GGA-PBEsol gives WPt8 (I4/mmm) a formation energy of -0.2 eV per atom.